Compound & Symmetry & Case & Theory & Formation energy [eV/atom] \\
\hline
tetragonal Mn1 Na1 S2 & I-42d, No. 122 & - & r²SCAN & -1.02 \\
hexagonal Cr2 Rb1 Sb1 Te2 & P-6m2, No. 187 & - & r2SCAN+rVV10 & -0.56 \\
Co8O2(AsO6)(AsO4)2 & P-1 & - & r2SCAN+U & -1.35 \\
tetragonal Br6 K2 Mo1 & P4/mnc, No. 128 & - & r2SCAN+rVV10 & -1.30 \\
monoclinic Ge2 Mg4 Mo1 O11 & C2, No. 5 & NSP calculation & r²SCAN & -2.36 \\
orthorhombic B2 Co1 Ni1 & Pmc21, No. 26 & - & r²SCAN & -0.25 \\
rhombohedral Gd2 Lu1 Pd2 & R-3, No. 148 & - & r²SCAN & -0.72 \\
orthorhombic Ir1 O4 Os1 & Pmmm, No. 47 & - & GGA-PBEsol & -0.94 \\